Task: estimate the PBE0-D3(BJ) result for gaseous [MgEt2]2.
Answer: d_min(Mg-C), central atom to ligand 2.097 Å, maximum centre–ligand Mg–C bond distance 2.248 Å, partial charge on the central Mg from IAO population analysis 1.44 e, Bader charge of the central Mg atom 1.61 e and distance between the two central atoms 2.683 Å

Task: estimate the PBE0-D3(BJ) result for gaseous MgCp(OH).
Answer: d_min(Mg-C), central atom to ligand 2.300 Å, maximum centre–ligand Mg–C bond distance 2.308 Å, central-atom-to-ligand Mg-O distance 1.790 Å, partial charge on the central Mg from IAO population analysis 1.76 e and Bader charge of the central Mg atom 1.73 e

Q: What does ωB97X-D3(BJ) give for gaseous Mg(CF3)2⁺ (doublet, rearranged, cation of: bis(trifluoromethyl)magnesium)?
A: The shortest Mg–C interatomic distance is 2.115 Å.

Task: estimate the PBE0-D3(BJ) result for gaseous MgCpEt.
Answer: d_min(Mg-C), central atom to ligand 2.092 Å, maximum centre–ligand Mg–C bond distance 2.326 Å, partial charge on the central Mg from IAO population analysis 1.53 e and Bader charge of the central Mg atom 1.60 e

Q: What does PBE0-D3(BJ) give for gaseous MgCp(NMe2)?
A: The d_min(Mg-C), central atom to ligand is 2.308 Å, the maximum centre–ligand Mg–C bond distance is 2.311 Å, the central-atom-to-ligand Mg-N distance is 1.897 Å, the partial charge on the central Mg from IAO population analysis is 1.69 e and the Bader charge of the central Mg atom is 1.69 e.

Task: estimate the PBE0-D3(BJ) result for gaseous MgCp2(OMe2).
Answer: d_min(Mg-C), central atom to ligand 2.369 Å, maximum centre–ligand Mg–C bond distance 2.463 Å, central-atom-to-ligand Mg-O distance 2.207 Å, partial charge on the central Mg from IAO population analysis 1.76 e and Bader charge of the central Mg atom 1.74 e

Q: What does PBE0-D3(BJ) give for gaseous MgCp(iPr)?
A: The d_min(Mg-C), central atom to ligand is 2.104 Å, the maximum centre–ligand Mg–C bond distance is 2.326 Å, the partial charge on the central Mg from IAO population analysis is 1.53 e and the Bader charge of the central Mg atom is 1.60 e.

Task: estimate the ωB97X-D3(BJ) result for gaseous MgCp2⁺ (doublet, cation of: bis(cyclopentadienyl)magnesium).
Answer: shortest center-to-ligand Mg-C distance 2.254 Å, longest Mg–C distance from the central atom to a ligand 2.449 Å and angle subtended at Mg by the centres of the cyclopentadienyl rings 178 degrees

Task: estimate the ωB97X-D3(BJ) result for gaseous MgCp(NCO)⁻ (doublet, anion of: (cyclopentadienyl)(isocyanato)magnesium).
Answer: shortest center-to-ligand Mg-C distance 2.425 Å, longest Mg–C distance from the central atom to a ligand 2.522 Å, Mg–N interatomic distance 2.004 Å and angle subtended at Mg by the cyclopentadienyl ring centre and the N atom 122 degrees